Calculated properties

Crystal; Symmetry; Method; Cell volume per atom [Å³/atom]
monoclinic InScO3; C2/m, No. 12; DFT (PBEsol); 12.6